CH4EuNaO7P2 (P21/c)
functional: r²SCAN+rVV10
energy of formation: -1.93 eV/atom

Ag5ScY4 (P4/mmm, no. 123)
functional: DFT-r2SCAN
energy of formation: -0.31 eV/atom